Simulation summary

DFT-HSE06 run on rhombohedral CoNa6Cl8 (R-3m, #166) finished: largest absolute integrated magnetization in any Co atomic sphere = 2.71 μ_B
DFT-r2SCAN run on rhombohedral Pt6PdCa2SrB2 (R-3m, #166) finished: imaginary part of the interband dielectric function at 0.5 eV = 47, imaginary part of the interband dielectric function at 0.75 eV = 42, imaginary part of the interband dielectric function at 1 eV = 48, imaginary part of the interband dielectric function at 1.25 eV = 44, imaginary part of the interband dielectric function at 1.5 eV = 36, imaginary part of the interband dielectric function at 2 eV = 16
r2SCAN+U run on monoclinic UCs2Br5F (Cm, #8) finished: shortest U–F bond length = 2.07 Å, shortest U–Br bond length = 2.77 Å, shortest Cs–F bond length = 3.32 Å, shortest Cs–Br bond length = 3.71 Å
DFT-r2SCAN run on cubic AlIrRhTi (F-43m, #216) finished: real part of the dielectric function at 633 nm = 11, imaginary dielectric function ε2(633 nm) = 21
DFT-r2SCAN run on orthorhombic Sn2RhSc8 (Immm, #71) finished: elastic constant C44 = 36.0 GPa, elastic constant C55 = 45.6 GPa, elastic constant C66 = 37.3 GPa
DFT-r2SCAN run on orthorhombic IrBaGe2 (Cmcm, #63) finished: N_5d(EF) of Ba in states/(eV·Ba atom) = 0.33, N_5d(EF) of Ir in states/(eV·Ir atom) = 0.46, N_4s(EF) of Ge in states/(eV·Ge atom) = 0.031, N_4p(EF) of Ge in states/(eV·Ge atom) = 0.30
DFT-r2SCAN run on Sr2InTaO6 (P21/c) finished: elastic constant C44 = 88.4 GPa, elastic constant C55 = 82.6 GPa, elastic constant C66 = 78.5 GPa, elastic constant C15 = -1.1 GPa, elastic constant C25 = 2.8 GPa, elastic constant C35 = -3.4 GPa
r2SCAN+U+rVV10 shifted to the HSE06 gap run on orthorhombic Ga2MnCl4 (Pbam, #55) finished: na(589 nm) = 2.16, b-axis refractive index at 589 nm = 2.12, nc(589 nm) = 2.16